DFT results

1. Ga4As2PBi (P-42m): LDA energy of mixing from Ga4As3Bi and Ga4P3Bi in the P-43m structure 2.683 meV/atom